Computed values

ZrCl4 (space group P2/c); r²SCAN+D3(BJ) (remark: doubtful); mean NN distance 2.393 Å
orthorhombic perovskite sodium antimonate, (100) facet, 8.2 Å thick; r²SCAN; mean NN distance 1.998 Å; slab thickness d between the centres of the outermost atoms 7.927 Å; minimum distance between any two atoms 1.861 Å
monoclinic Sr2PdZnSi6 (space group Cm), (010) facet, 8.8 Å thick; GGA-PBE; mean NN distance 2.599 Å; slab thickness d between the centres of the outermost atoms 6.711 Å; minimum distance between any two atoms 2.363 Å
tetragonal Ba3ZnP2S (space group P4/mmm), (110) facet, 16.5 Å thick; GGA-PBE; mean NN distance 2.730 Å; slab thickness d between the centres of the outermost atoms 13.29 Å; minimum distance between any two atoms 2.214 Å